DFT results

| Formula | Space group | System | Functional | V/N [Å³/atom] |
|---|---|---|---|---|
| ordered Ge0.125Si0.875 | Cm, no. 8 | -0.8% (010) biaxial strain | PBEsol | 20.2 |
| Ba5Bi4 | Cmce, no. 64 | at 2 GPa | r2SCAN | 40.8 |
| Sc5GaTe4 | I4/m | at 0.5 GPa | PBEsol | 23.6 |
| Mo3Co2NiSi3 | P3m1, no. 156 | uniaxially strained by -2% along [1-100] | r²SCAN+rVV10 | 14.0 |
| Be2Ag4SiGeTe8 | Amm2, no. 38 | - | r2SCAN | 28.5 |
| K2ZrTaO6 | Fm-3m | +2.25% biaxial strain in the (001) plane | HSE06 | 14.1 |
| FeRh2Te4 | P-1 | - | r2SCAN | 22.6 |
| PbSnZnSe3 | I4mm, no. 107 | at 2 GPa | r²SCAN+rVV10 | 24.6 |